Calculated properties

Compound  Case  Theory  Remark  C 1s binding energy (referenced to the vacuum level of the adsorbate-free surface, calibrated to one measured line) [eV]
a-SiO$_2$ functionalized with OH at 4.1 groups/nm²  C atom (in a molecule with no bond to the surface; bonded to 2 C and S) of intact adsorbed PhSH, coverage 0.69 per nm²  PBEsol ΔSCF on r2SCAN+rVV10 geometries  its lab check passed, but had no case like this; one small patch, and a learned potential made the glass; the surface is metastable, as it has a lower form  290.64